Computed values

Compound, System, Functional, Remark, "Zn 1s binding energy shift without final-state effects, relative to the Zn average in the defect-free film [eV]", "Initial-state contribution to the Zn 1s binding energy shift, referenced to the same atom with no defect present [eV]"
non-crystalline InGaZnO4, "Zn atom (bonded to 5 O; to 4 O without the defect; 3.93 Å from the defect) at interstitial H (charge -1; as a hydroxyl; nearest metals Ga at 2.2 Å, Zn at 2.3 Å, Ga at 2.7 Å, Ga at 2.7 Å and In at 3.0 Å)", DFT (r2SCAN), "not checked against measurements; a learned potential made the glass; metals trap two of the electrons, and in HSE06 such forms are almost never as stable as charge +1; without the cell's charged background, about 0.2 eV higher per unit of positive charge; with the core hole its sign may differ", -0.01, -0.44